Formula	Symmetry	Theory	Result
Nb2Co2Ni	Immm	r²SCAN	Nb 4d electron count per atom (filled states) 4.3; Nb 4d-band center vs. EF (occupied states) -2.58 eV; Co 3d electron count per atom (filled states) 7.8; Co 3d-band center vs. EF (occupied states) -2.42 eV; Ni 3d electron count per atom (filled states) 8.8; Ni 3d-band center vs. EF (occupied states) -2.02 eV
Ca4ZnCoSi4O14	P-4	r²SCAN+U	heat of formation -3.0 eV per atom
Li5TaO5	C2/m	r²SCAN	hole effective mass mh* at 26° from the (001) normal 1.4 m_e; hole effective mass along b 1.5 m_e; hole band mass in a direction inclined at 26° to [100] 12 m_e
Cs2Cu3TiF12	P21/c	r²SCAN+U	heat of formation -2.7 eV per atom
ClF2Rb3	#71	r²SCAN+rVV10	valence-band separation Ev1 − Ev2 0.15 eV
Al2FeNb6	#189	r²SCAN	Nb 4d contribution to N(EF) in states per eV per Nb atom 0.65; Fe 3d contribution to N(EF) in states per eV per Fe atom 0.67; Al 3p contribution to N(EF) in states per eV per Al atom 0.17
Co4Hf2ScSi4	#71	r²SCAN	net magnetization 0.12 T; spin polarization P at the Fermi energy -4 %
In7Sc3	#12	r²SCAN	mean atoms-in-molecules (AIM) charge on Sc 1.36 e; mean atoms-in-molecules (AIM) charge on In -0.58 e